At the HSE06 ΔSCF on r2SCAN+rVV10 geometries level, a C atom (in C4H10Ga; bonded to 3 H and C; one of 2 alike) of reacted GaEt3 (split into C4H10Ga (on As) and C2H5 (on Ga)) on bare, unpassivated (110) GaAs (θ = 0.74 nm⁻²) (remark: not checked against measurements; other products may be lower) shows a C 1s CLS (zero at C attached to 3 H and C in gas-phase Et3Ga) of -0.88 eV.
At the ωB97X-D3(BJ) level, gaseous S(NMe2)2⁻ (doublet, in loosely held pieces, anion of: bis(dimethylamido)sulfur) (remark: the ion is at best metastable) shows a shortest S–N distance of 1.766 Å.
According to r2SCAN, an In atom (bonded to 6 O; 2.60 Å from the defect) at an O vacancy holding two H (charge +2; as one H on metal and a hydroxyl; the missing O was bonded to 2 In and 2 Zn; nearest metals In at 1.9 Å, Zn at 2.1 Å, Zn at 2.2 Å, In at 2.6 Å and Zn at 3.7 Å) in non-crystalline In–Ga–Zn oxide with [In]:[Ga]:[Zn] = 5:1:3 (remark: not checked against measurements; a learned potential made the glass; without the cell's charged background, about 0.2 eV higher per unit of positive charge; with the core hole its sign may differ) has an In 1s BE shift (initial state only) vs. mean In BE of the defect-free film of 0.05 eV and an In 1s binding energy shift without final-state effects, relative to the same atom in the absence of the defect of 0.26 eV.
At the ωB97M-V/C-PCM//B3LYP-D4 level, the aqueous cleavage of the Hf-O bond of Hf(OH)3-OHf(OH)3 (a cluster model of HfO2) by water (6 further explicit waters, in pure water, hydrolysis) (remark: this method missed its lab check; includes the metal's uptake of water; the metal may hold too few waters; forms with a further bridge, which can be much lower, were left out) shows a ΔG(separated reactants → reactant complex) at 25 °C of -168.3 kJ mol⁻¹, a ΔGTS relative to the free reactants for Hf–O bond scission at 25 °C of -126.5 kJ mol⁻¹ and a Gibbs free energy of the product complex relative to the separated reactants at 25 °C of -153.8 kJ mol⁻¹.
At the rev-vdW-DF2 level, outward diffusion of P at the Si-terminated Mo3Si(110) surface (1.5 P atoms/nm², from its most stable site up to 2.15 Å deep to that on the surface) (remark: not checked against measurements; a host atom moved far off its site; metastable, as a structure with a displaced host atom lies lower; the saddle leads to a state with a displaced host atom; not the effective barrier, as the route passes a lower minimum that would trap the atom) shows a transition-state energy relative to the initial state, excluding zero-point energy of 0.08 eV.
According to HSE06-D3(BJ)//r2SCAN+rVV10, the reaction N-H* + HfCl4 → N-HfCl3* + HCl (first ligand exchange) on aminated monoclinic HfO2(001), with 3.8 bridging NH2 and 3.8 bridging OH per nm² (surface cell area 1.06 nm²) (remark: r2SCAN+rVV10 missed its lab check on barriers; other bonds change too; the path ends above the lowest product, and the step's own rise may be far lower) has an effective energy barrier including the desorption step (largest climb from any state to any later state) of 2.18 eV.
At the r2SCAN level, migration of the Mo interstitial in hexagonal NTa (space group P-62m) shows a Bader charge of Mo in the lowest-energy configuration of -0.18 e, a m_Mo, lowest-energy state of 0 μB, a defect relaxation volume in the ground state of 21.4 Å³, a shortest Mo-N distance in the lowest-energy state of 2.17 Å and a shortest Mo-Ta distance in the lowest-energy state of 2.32 Å.
According to HSE06, wurtzite Zn0.67Mg0.33O with In on 4.17% of the cation sites and compensating vacancies on 2.08% of the cation sites (stress-free, one quasi-random Zn29Mg16In2O48 cell, single domain) (remark: the same calculation in r2SCAN+rVV10 missed its lab check; functionals disagree widely) has a piezoelectric charge coefficient (d33) of 38.9 pm/V and a d33,f with in-plane substrate clamping, along c of 20.07 pm/V.